Calculated properties

| crystal | symmetry | case | functional | remark | result |
|---|---|---|---|---|---|
| freestanding ZrO2 membrane with (112) faces and 8 cation layers, derived from the tetragonal P42/nmc polymorph | - | HF adsorbed on both surfaces at 1 per 37 Å² each, indexed to lattice parameters 3.6, 3.6 and 5.2 Å | r2SCAN+rVV10 | not checked against measurements; the bare film is only metastable; it may have no barrier to the lower form; sensitive to the arrangement of H; only metastable | ionisation potential shift relative to the clean slab (measured from the bulk valence band maximum, averaged over the two faces) 1.51 eV |
| gas-phase reaction Al(CH3CH(CH3)O)(CH3)2 + SiF(OSiH3)3 → Al(CH3CH(CH3)O)(CH3)F + Si(CH3)(OSiH3)3 | - | second reactant: a molecular model of a fluoride; surface modeled: silica | ωB97X-D3(BJ) | - | Δ‡S at 298 K and 1 bar (singlet PES, referenced to separated reactants) -252.6 J/(mol K); ZPE correction to the singlet barrier height measured from the isolated reactants 9.2 kJ/mol |
| the reaction chd* → cyclo[CH2CHCHCHCHCH]* + H* on Ru(0001) precovered with 3.1 Me-amd per nm² | - | 1.59 nm² cell, Me-amd: N,N'-dimethylacetamidinate, chd: 1,3-cyclohexadiene | optB88-vdW//rev-vdW-DF2 | the same calculation in rev-vdW-DF2 missed its lab check on clean surfaces' barriers; it binds differently on the clean surface; the clean surface's cell may differ in width | transition-state destabilisation relative to the clean surface, both energies referenced to the gas (positive = less stable) 2.62 eV |
| Co(CO)4 adsorbed on (100)-oriented, Co/Si-terminated CoSi after prior adsorption of 12.8 H atoms per nm² | - | simulation cell of 1.17 nm² in the surface plane | optB88-vdW//rev-vdW-DF2 | the same calculation in rev-vdW-DF2 missed its lab check on clean surfaces; the layer rearranges into a higher form than its reference, and a lower one may exist; it may split as it lands | adsorption energy, with more negative values meaning stronger binding -1.23 eV |
| N on O's site with added F near the interface of amorphous SiO2 on amorphous InGaZnO4 | - | 3.0 Å into the amorphous InGaZnO4 from interface 1 | HSE06 hybrid DFT | one site in one model; includes a wider rearrangement of the stack; an unsure charge correction; its depth differs with its charge; not checked against measurements | defect passivation energy, F2 molecule reference, mid-gap Fermi level of amorphous InGaZnO4 (negative = energy released) -2.27 eV; reaction energy for passivating the defect with HF and liberating 1/2 H2, Fermi level at the middle of the amorphous InGaZnO4 band gap (exothermic negative) 0.64 eV |
| amorphous In-Zn mixed oxide with a molar In-to-Zn ratio of 1:5 | - | O atom (bonded to 4 Zn; 3.65 Å from the defect) at an O vacancy (charge +2; the missing O was bonded to 3 In and 1 Zn; nearest metals In at 2.3 Å, In at 2.4 Å, In at 2.7 Å, Zn at 2.8 Å and Zn at 3.2 Å) | LAK on r2SCAN geometries | such values missed their lab check; a learned potential made the glass; the sign means little, as η is near 1 | C_Q(¹⁷O) -2.09 MHz |
| Al7BN8 | Cm, monoclinic | Au substituting for B, ordered alloy | G₀W₀@r2SCAN + r2SCAN relaxation energies | spin-orbit coupling matters here, and is left out; less sure for a partly filled d or f shell; the host's gap may be too narrow; not converged with the cell's size; not checked against measurements | (-/2-) defect level above the top of the valence band 2.65 eV |
| Si(110) with a monolayer of H (one on each outermost Si atom) | - | etch step (*Si)Si(OH)3 + H2O2(g) → *Si(OH) + Si(OH)4(g) (H2O2 breaking the last Si-Si back bond; once the site has reacted with 2 H2O), periodic slab with a lateral area of 1.25 nm² | r2SCAN+rVV10 | this method missed its lab check on barriers; a lower path may exist | barrier height ΔE‡ above the adsorbed pre-reaction complex 1.06 eV; energy of the transition state with respect to the infinitely separated reactants 0.50 eV |
| alpha-germanium(II) telluride | - | O substituting for Te | DD-RSH-CAM | a further charge may be stable; this method missed its lab check | highest stable charge state 0.00 e; lowest charge state that is stable -3 e |
| alpha-aluminum(III) oxide | R-3c, rhombohedral | C substituting for Al paired with Ca substituting for Al, charge -2, atom: C with 2 O at 1.32 to 1.40 Å, 1 Al at 2.25 Å and 1 Ca at 2.79 Å, part of the defect | r2SCAN meta-GGA | - | ground-state Bader charge of C 1.04 e |
| bare monoclinic HfO2(-111) | - | C atom (in C6H18N3Sn; bonded to 3 H and N; C-N 1.47 Å; one of 5 alike) of the adsorbed product of the step Sn(NMe2)4 → Sn(NMe2)3* + NMe2*, coverage 0.76 per nm² | r2SCAN on r2SCAN+rVV10 geometries | the product may have lower forms | ground-state Bader charge of C 0.29 e; Bader charge of C with the core hole (hole charge included) -0.79 e; Bader electrons gained by the adsorbate upon core-hole creation (overestimates the charge transfer) 0.15; initial-state ΔBE(C 1s) range across like atoms (max − min) 0.17 eV |
| P21/c monoclinic phase of ZrO2 with Mg dopants on 6.25% of cation sites and Ta co-dopants on 12.5% | - | fully relaxed, single Zr26Ta4Mg2O64 SQS | DFT-LDA | - | direction-averaged clamped-strain static permittivity 20.0; lowest principal clamped static permittivity ε^S 16.4; intermediate principal static dielectric constant at constant strain 20.7; largest principal static dielectric constant at fixed strain 22.8 |